Calculated properties

Q: What does BEEF-vdW on rescaled rev-vdW-DF2 geometries give for Si-terminated NiSi2(111) with one Si atom in the surface plane replaced by N (N displaced from the lattice site after relaxation) (remark: the same calculation in rev-vdW-DF2 missed its lab check on pure metals)?
A: The reaction energy of N-for-Si substitution by NH3 gas, with 3/2 H2(g) and solid Si as by-products is 2.70 eV and the segregation energy E_seg with respect to the same type of site at a depth of 4.6 Å (negative if this site is favoured) is -0.26 eV.

Task: estimate the r2SCAN+rVV10 on rescaled rev-vdW-DF2 geometries result for the Si-terminated CoSi2(111) slab with Ti substituted at one Si site 1.5 Å below the surface (remark: the same calculation in rev-vdW-DF2 missed its lab check on pure metals; the thin clean slab is slightly more stable with its upper planes slid).
Answer: E_sub (Ti replacing Si, solid Ti and Si as references) -0.15 eV and segregation energy E_seg with respect to the same type of site at a depth of 6.1 Å (negative if this site is favoured) -0.11 eV